Computed values

amorphous SiO2 with 4.1×10¹⁴ OH/cm², reaction O-H* + MoO2Cl2 → O-MoO2Cl* + HCl at a full inhibitor layer of butyltrihydroxysilane (bound by Si(nBu)(OH)3 + H* → SiC4H11O2* + H2O; 2.8 per nm²), less one molecule per cell,, lateral cell area 1.45 nm², under 10 Pa of gas / transition-state theory on ωB97M-V//r2SCAN+rVV10 (remark: not checked against measurements; one patch of a glass that a learned potential made; the slab has a lower form; with estimated vibrations) / log10 of the site-normalized net reaction rate in s⁻¹ at 250 °C, with competing channels neglected 3.5 / log10 of the site-normalized net reaction rate in s⁻¹ at 400 °C, with competing channels neglected 2.5 / log10 of the site-normalized net reaction rate in s⁻¹ at 550 °C, with competing channels neglected 1.8
O2 adsorbed on bare Pt(111), coverage 0.94 per nm², intact / RPBE / shortest O-Pt bond length between adsorbate and surface 2.03 Å
rutile modification of TiO2, (101) film strained 50% of the way to the lattice of WO2, space group P1, the ideal rutile cell's axes, single domain at 0 K and fixed strain / LDA (remark: the same calculation in r2SCAN+rVV10 missed its lab check; r2SCAN+rVV10 missed a lab check of how strain shifts anatase's soft mode; undoped rutile TiO2 comes out much too soft) / induced polarization along the film normal at E = 1 MV/cm (softer bias polarity) 30.11 μC/cm2 / out-of-plane energy storage density at 1 MV/cm (softer polarity) 12.01 J/cm³
diamond cubic Si, nitrogen–oxygen complex (N_i–O_i), charge +1, atom: N with 3 Si at 1.72 to 1.75 Å, part of the defect / r2SCAN ΔSCF (remark: such values missed their lab check; one k-point can split like atoms by about 0.3 eV) / ΔE_B(N 1s) relative to N_Si (q = -1) 0.58 eV / N 1s initial-state CLS vs. N_Si (q = -1) 0.02 eV / final-state contribution to the N 1s core-level shift relative to N on the Si site in charge state -1 0.56 eV
gas-phase dissociative ionization e⁻ + In(NHMe)3 → In(NHMe)2 + NHMe⁺ (rearranged) + 2 e⁻ / ωB97M-V//ωB97X-D3(BJ) (remark: not checked against measurements) / thermochemical onset at 0 K 8.64 eV
amorphous phase of In-Ga-Zn-O with 5:1:6 cation stoichiometry, O atom (bonded to 3 In and 1 Zn; to 2 In and 2 Zn without the defect; 2.70 Å from the defect) at interstitial H (charge -1; as a hydroxyl; nearest metals Zn at 2.3 Å, Zn at 2.4 Å, In at 2.7 Å, In at 2.7 Å and In at 3.1 Å) / HSE06 on r2SCAN geometries (remark: such values missed their lab check; a learned potential made the glass; metals trap two of the electrons, and in HSE06 such forms are almost never as stable as charge +1; includes a lasting rearrangement of the glass) / nuclear quadrupole coupling constant C_Q of ¹⁷O 2.16 MHz
wurtzite Al0.67Sc0.33N with Ga on 50% of the cation sites, stress-free, one quasi-random Ga24Sc16Al8N48 cell, uniform polarization reversal through the layered hexagonal structure / r2SCAN+rVV10 (remark: not checked against measurements) / switching barrier E_b 182.2 meV per formula unit / energy difference between the reversed and initial states at fixed dopant positions 0.7 meV per formula unit
a 5-layer stack of WSe2 in AbA BcB AbA BaB AbA stacking, sites lettered from the bottom, anions in capitals / r2SCAN+rVV10 (remark: not checked against measurements) / vacuum-aligned VBM at Γ (upper-side vacuum) -5.052 eV / layer-resolved VBM weight (layer 1, numbered bottom to top) 8 % / layer-resolved VBM weight (layer 2, numbered bottom to top) 35 % / layer-resolved VBM weight (layer 3, numbered bottom to top) 36 % / layer-resolved VBM weight (layer 4, numbered bottom to top) 18 % / layer-resolved VBM weight (layer 5, numbered bottom to top) 3 %
clean Ru(0001) vs. SiOCH modelled as methylated a-SiO2 with 2.8 Si-CH3/nm² and 1.4 OH/nm², initial uptake of dicarbonyl(cyclopentadienyl)(ethyl)ruthenium after the inhibitor acetic acid (100 Pa; a layer with a one-molecule gap in each cell wherever it stays, which leaves SiOCH with none), partial pressure of the precursor: 10 Pa / transition-state theory on optB88-vdW//r2SCAN+rVV10 (no better than guessing on published processes) (remark: r2SCAN+rVV10 missed its lab check on sticking probabilities; first steps on ideal surfaces, not a film's selectivity; one patch of a glass that a learned potential made; the slab may have a lower form; this approach missed its lab check on selectivity; uptake on Ru(0001) is rough) / decadic logarithm of the uptake rate ratio r(Ru(0001))/r(SiOCH) at 150 °C -2.3 / decadic logarithm of the uptake rate ratio r(Ru(0001))/r(SiOCH) at 250 °C -3.1 / decadic logarithm of the uptake rate ratio r(Ru(0001))/r(SiOCH) at 350 °C -3.5
t-ZrO2 (101) slab in vacuum (P42/nmc, 3 cation layers), H2O adsorbed on both surfaces at 4 per 45 Å² each, indexed to lattice parameters 3.6, 3.6 and 5.2 Å / PBEsol on r2SCAN+rVV10 geometries (remark: not checked against measurements; sensitive to the arrangement of H) / magnitude of the vacuum-level step across the film 0.01 eV
Cd-doped GaAs (F-43m, 8.1×10²⁰ cm⁻³, 3.7% of Ga sites substituted), periodically doped with neutral impurities, r2SCAN cell parameters from before doping, excluding SOC / TASK on r2SCAN geometries (remark: not checked against measurements) / dopant-induced VB edge shift (host-core reference) 0.163 eV / VBM spectral weight 88 % / Cd contribution to the valence band maximum 4.7 % / ΔE_C on doping (host-core aligned) 0.051 eV / spectral weight P_Km(k) of the conduction band edge state 94 % / projection of the CBM state onto Cd 0.2 %
wurtzite GaN doped with 8.33% Lu on the cation sites, (0001) thin film, in-plane biaxial strain +3%, one Ga44Lu4N48 quasirandom supercell, homogeneous ferroelectric switching along the path through the planar h-BN-like configuration / r2SCAN (remark: the same calculation in r2SCAN+rVV10 missed its lab check; real films switch at far lower fields) / intrinsic E_c from the steepest slope of the path (forward) 31.1 MV/cm / theoretical intrinsic coercivity from the steepest slope of the polarization-reversal path, backward 31.1 MV/cm
surface reaction CH3C(O)CC(CH2)O* + O* ⟶ CH3C(O)CC(CH)O* + OH* on the Ir(211) slab / harmonic transition-state theory on r2SCAN+rVV10//rev-vdW-DF2 (remark: the same calculation in rev-vdW-DF2 missed its lab check on barriers) / base-10 logarithm of the per-site forward rate constant in s⁻¹ at 200 °C and unit coverages -3.4 / base-10 logarithm of the per-site forward rate constant in s⁻¹ at 300 °C and unit coverages -0.6 / base-10 logarithm of the per-site forward rate constant in s⁻¹ at 400 °C and unit coverages 1.4 / log10 k_b (s⁻¹ per site, unit coverages) at 300 °C -1.9
zinc-blende GaAs in F-43m, vacancy of As next to a vacancy of Ga, charge -2, atom: Ga with 4 As at 2.41 to 2.48 Å, 3.9 Å from the defect / HSE06 ΔSCF on r2SCAN geometries (remark: such values missed their lab check, which had only other elements; one k-point can split like atoms by about 0.3 eV) / Ga 2p BE shift vs. pristine crystal -0.72 eV
attack of HF(aq) that breaks the Si–N bond of Si(NHSiH3)F2-NHSiH3 (a cluster representing silicon nitride), 3 additional explicit water molecules, 1 M etchant, associative mechanism / ωB97M-V/C-PCM//B3LYP-D4 (remark: this method missed its lab check) / relative Gibbs energy of the pre-reactive complex (25 °C, separated reactants as zero) 35.7 kJ mol⁻¹ / Gibbs free energy of the first transition state (Si-F bond formation and 2 H transfers) relative to the separated reactants at 25 °C 48.0 kJ mol⁻¹ / Gibbs free energy of the first intermediate (adduct) relative to the separated reactants at 25 °C 29.1 kJ mol⁻¹ / ΔG of the second intermediate vs. separated reactants (adduct, 25 °C) -11.5 kJ mol⁻¹ / free energy of the product complex with respect to the isolated reactants at 25 °C -39.4 kJ mol⁻¹
2H-WS2 in P63/mmc, No. 194, bismuth on the sulfur site (Bi_S) / r2SCAN+rVV10 with HSE06 band edges (remark: spin-orbit coupling matters here, and is left out; this method missed its lab check) / E(−1/0) - E_VBM 0.30 eV / E_CBM - E(−1/0) 1.28 eV